r²SCAN predicts that Sc13Mg3 [Amm2] has a magnetic moment per atom of 0.5 Bohr magnetons per atom. r²SCAN+rVV10 predicts that RuOClF [Imm2] has a magnetic moment per atom of 0.0 Bohr magnetons per atom. r²SCAN predicts that NiCu [Pnma] has a magnetic moment per atom of 0.2 Bohr magnetons per atom. r²SCAN predicts that VCu2Au3 [P4/mmm, tetragonal] has a magnetic moment per atom of 0.0 Bohr magnetons per atom. r²SCAN+rVV10 predicts that K2CeCuCl8 [P-1, triclinic] has a magnetic moment per atom of 0.0 Bohr magnetons per atom. r²SCAN+U predicts that GaAlCrF6 [C2] has a magnetic moment per atom of 0.4 Bohr magnetons per atom. r²SCAN gives Mn2RhIr [I4/mmm, tetragonal] a magnetic moment per atom of 0.0 Bohr magnetons per atom. r²SCAN+rVV10 predicts that NbTe2 [P6_3/mmc, hexagonal] has a magnetic moment per atom of 0.3 Bohr magnetons per atom. r²SCAN+U predicts that weberite-type Na2NiGaF7 has a magnetic moment per atom of 0.0 Bohr magnetons per atom. r²SCAN gives FePd4Au [Pmmm, orthorhombic] a magnetic moment per atom of 0.7 Bohr magnetons per atom. r²SCAN gives FeRuPt14 [Amm2, orthorhombic] a magnetic moment per atom of 0.0 Bohr magnetons per atom. r²SCAN predicts that Mn2NiAl [I-4m2, tetragonal] has a magnetic moment per atom of 0.2 Bohr magnetons per atom.